First-principles data

wurtzite AlN (P63mc), B on Al's site next to Be on Al's site, charge -1, atom: N with 1 B at 1.62 Å, 2 Al at 1.91 Å and 1 Be at 1.98 Å, 1.6 Å from the defect; PBEsol ΔSCF on r2SCAN geometries (remark: such values missed their lab check); ΔE_B(N 1s) relative to the perfect crystal -0.65 eV
HCOO adsorbed on Ir(111) precovered with 1.9 hfac per nm², 1.61 nm² cell, hfac: hexafluoroacetylacetonate; RPBE//rev-vdW-DF2 (remark: the same calculation in rev-vdW-DF2 missed its lab check on clean surfaces; the clean surface's cell may differ in width); adsorption energy penalty vs. the clean surface (positive = weaker binding) 0.28 eV
β-gallium oxide, Al_Ga-V_O complex, with the O site 3-coordinated by Ga (⟨d⟩ = 1.91 Å) and the Ga site 6-coordinated by O (⟨d⟩ = 2.00 Å), net spin moment 0 μ_B at q = +2, 1 μ_B at q = +1, q = +2 metastable; HSE06 (remark: one charge is never the lowest (negative U); the pair isn't bound at some charges); ΔQ (+2/+1) 9.05 amu^½ Å; max. atomic displacement, +2/+1 1.02 angstrom
amorphous indium zinc oxide with an atomic In:Zn ratio of 1:5, O atom (bonded to 1 In and 3 Zn; 2.70 Å from the defect) at an O vacancy (charge +2; the missing O was bonded to 4 Zn; nearest metals Zn at 2.1 Å, Zn at 2.4 Å, Zn at 2.5 Å, Zn at 3.1 Å and Zn at 3.2 Å); r2SCAN (remark: not checked against measurements; a learned potential made the glass; includes a lasting rearrangement of the glass; without the cell's charged background, about 0.2 eV higher per unit of positive charge; with the core hole its sign may differ); initial-state ΔBE(O 1s) vs. the O mean in the defect-free film 0.06 eV; initial-state O 1s core-level binding energy shift relative to the same atom in the defect-free structure 0.08 eV
amorphous 2:3:1 indium-gallium-zinc oxide, Ga atom (bonded to 4 O at 1.83 to 1.91 Å) (the higher in coupling of 2 such), non-defective cell, melt-quench realization 5; LAK on r2SCAN geometries (remark: such values missed their lab check; a learned potential made the glass); C_Q(⁷¹Ga) -14.5 MHz
CH₃CH₂I* → C₂H₅* + I* on Ru(0001) precovered with 2.9 PF₃/nm², supercell area of 1.02 nm²; r2SCAN+rVV10//rev-vdW-DF2 (remark: the same calculation in rev-vdW-DF2 missed its lab check on clean surfaces' barriers; any barrier to entering the layer is left out); transition-state level on the energy profile, with the gas-phase reactant as zero -1.32 eV
amorphous 1:4:1 indium-gallium-zinc oxide, Ga atom (bonded to 6 O; 3.85 Å from the defect) at an O vacancy holding two H (charge 0; as two H on metals; the missing O was bonded to 1 In, 1 Ga and 1 Zn; nearest metals Ga at 1.7 Å, Zn at 2.1 Å, In at 2.3 Å, Ga at 3.3 Å and Ga at 3.7 Å); r2SCAN (remark: such values missed their lab check; a learned potential made the glass); C_Q(⁷¹Ga) -26.2 MHz; EFG asymmetry parameter η 0.12
beta-silicon nitride, Os_Si center, charge +2, spin 1, about Cs symmetry, nucleus: Si with 4 N at 1.71 to 1.80 Å, 3.26 Å from the atom with the most spin, mean of 2 alike; r2SCAN on HSE06 geometries (remark: the ground state is unsure; the isotropic part lacks core polarization); ²⁹Si isotropic hyperfine coupling constant -6.59 MHz; anisotropic part b of the silicon-29 hyperfine interaction (where A∥ = a + 2b) -1.17 MHz
amorphous indium gallium oxide with an atomic In:Ga ratio of 1:5, Ga atom (bonded to 5 O; 2.53 Å from the defect) at an O vacancy (charge +2; the missing O was bonded to 1 In and 2 Ga; nearest metals Ga at 2.5 Å, In at 2.7 Å, In at 3.4 Å, Ga at 3.6 Å and Ga at 3.7 Å); r2SCAN (remark: not checked against measurements; a learned potential made the glass; includes a lasting rearrangement of the glass; without the cell's charged background, about 0.2 eV higher per unit of positive charge; with the core hole its sign may differ); initial-state ΔBE(Ga 1s) vs. the Ga mean in the defect-free film 0.21 eV; initial-state Ga 1s core-level binding energy shift relative to the same atom in the defect-free structure 0.05 eV
N on O's site with added H near the interface of amorphous SiO2 on amorphous InGaZnO4, 6.3 Å into the amorphous InGaZnO4 from interface 2; r2SCAN (remark: one site in one model; shallow levels aren't counted; the passivant doesn't stay bonded at the defect; includes a wider rearrangement of the stack; a more oxidized form may be more stable); lowest-formation-energy charge state with the Fermi level at the valence band edge of amorphous InGaZnO₄ 6 e; defect charge state with the Fermi level at the conduction band edge of amorphous InGaZnO₄ 0.00 e
SiH₃ adsorbed on the Ni/Si-terminated (111) surface of NiSi precovered with 1.9 Me-amd per nm², 1.54 nm² cell, Me-amd: N,N'-dimethylacetamidinate; r2SCAN+rVV10//rev-vdW-DF2 (remark: the same calculation in rev-vdW-DF2 missed its lab check on clean surfaces; the layer rearranges into a higher form than its reference, and a lower one may exist; the search may have missed a lower arrangement of the layer; the clean surface's cell may differ in width); adsorption energy penalty vs. the clean surface (positive = weaker binding) 0.35 eV
diamond-cubic Ge (Fd-3m), Bi on Ge's site next to S on Ge's site, at the measured lattice, charge +1, atom: S with 3 Ge at 2.40 Å, part of the defect; HSE06 ΔSCF on r2SCAN geometries (remark: such values missed their lab check, which had only other elements; one k-point can split like atoms by about 0.3 eV); S 2p BE shift referenced to the sulfur-on-germanium defect with charge 0 0.18 eV
perovskite SrZrO3 with 1 Mg for Zr and 1 O vacancy in 8 formula units, lowest arrangement found, stress-free, space group P1; r2SCAN+rVV10 (remark: not checked against measurements); max. O displacement from ideal site 0.51 angstrom
a-Si:H supercell of composition H₁₂Si₁₀₈ (hydrogen atomic fraction 10%), reaction Si-H + HCl → Si-Cl + H2 of one molecule with one Si-H bond, for a typical Si–H bond of 1.5 Å, d(Si–H) = 1.50 Å and d(Si–Si) = 2.38, 2.39, 2.41 Å at the attacked Si, departing H coordinated to 1 Si; r2SCAN on r2SCAN+rVV10 geometries (remark: barely checked against measurements; a learned potential made the glass; some cells of the glass have a lower form; probably about 0.2 eV too low, to judge by coupled cluster on molecules); transition-state energy relative to the gas-phase molecule and pristine glass 1.53 eV
amorphous SiO₂ surface with 4.1 OH groups per nm², band of the bend of OH bonded to Si (mixed with the Si-O stretch of OH bonded to Si; motion of the slab's own bonds; the lower in wavenumber of 2 such; 2 modes per cell) at the reacting site after the step O-H* + O-Ru(C5H5)* → (O)2Ru* + CpH (earlier: RuCp2 binds at O-H and loses Cp as CpH), 1.5 nm² surface cell; r2SCAN+rVV10 (remark: such values missed their lab check in r2SCAN+rVV10; one small patch, and a learned potential made the glass; the product may have lower forms); harmonic band position averaged over modes with intensities as weights 870 cm-1
SiGe (F-43m) with Zn on 6.25% of the Ge sites (1.5×10²¹ cm⁻³), ordered alloy, periodic array of neutral dopants, at the undoped r2SCAN lattice, no spin-orbit coupling; TASK on r2SCAN geometries (remark: not checked against measurements); energy of the L valley above the CBM (undoped) 0.541 eV; doping shift ΔE_L − ΔE_c of the CB valley at L relative to the band edge 0.044 eV